Ga₃AlSbAs₃ (Amm2, #38) was studied in HSE06 hybrid DFT (remark: doubtful: it includes the strain energy of another functional's geometry), where its mixing enthalpy with respect to Amm2 Ga₃AlSb₄ and Amm2 Ga₃AlAs₄ equals 42.86 meV atom⁻¹.